DFT results

Calculations on a (001)-oriented surface of η-AuSn4 (Ccce) (t_film = 10.0 Å) with revPBE yield a vacuum work function of 4.05 eV.
Calculations on the (11-20) surface of WSiC2 (P63mc) (6.2 Å film) with DFT (PBE) yield a specific surface energy of 1.94 J/m2.
With PBE+D3(BJ), we obtain for CdSiS3 (P3m1) a mean atomic volume of 19.0 Å^3/atom.
With DFT (PBE), we obtain for Hf2SnSiO8 (I-4m2) a hole effective mass m_h* harmonically averaged over directions of 3.618 m_0, a Voigt–Reuss–Hill shear modulus of 61.32 GPa, a VRH-averaged elastic modulus E of 166.6 GPa, a highest zone-center phonon frequency of the computed cell of 914.7 cm-1, a HfSiO4–HfSnO4 mixing energy (I41/amd endmembers as reference) of 33.71 meV per atom and a Poisson's ratio from the Hill-averaged bulk and shear moduli of 0.359.
With rev-vdW-DF2, we obtain for a nanosheet of tungsten disulfide (P63/mmc) (2-layer slab) a hole effective mass m_h* harmonically averaged over directions of 0.875 m_0.
Calculations on a (010)-oriented surface of nickel trialuminide (P21/m) (t_film = 4.3 Å) with DFT (PBEsol) yield a calculated bandgap of 0.00 eV. Experiment gives bulk NiAl3 (Pnma) a band gap of 0 eV (metallic, no gap).
Calculations on the (11-20) surface of VNbC2 (P-6m2) (4.4 Å film) with DFT (PBEsol) yield a specific surface energy of 2.72 J/m2.
With DFT-LDA, we obtain for a (100)-oriented surface of WMoN2 (Imm2) (t_film = 7.2 Å) a vacuum work function of 4.49 eV.
With DFT (PBE), we obtain for the neutral As(i) defect in GaAlAsSb (R3m) (28-atom host supercell) a maximum host-atom displacement Δr_max of 1.397 Å.
With DFT (PBE), we obtain for a slab cut parallel to the (0001) plane of FeCo2 (~12 Å thick ({111} of the parent cubic lattice), outermost Co replaced by Pd) (remark: doubtful) an avg. NN distance r_NN of 2.496 Å.
With DFT (PBE), we obtain for a (111)-oriented surface of cesium tin(IV) iodide double perovskite (t_film = 20.0 Å) (remark: doubtful: it includes the strain energy of another functional's geometry) a specific surface energy of 0.07 J/m2.
Calculations on copper diphosphide (P21/c) with DFT-LDA yield a calculated minimum vertical band gap of 0.808 eV.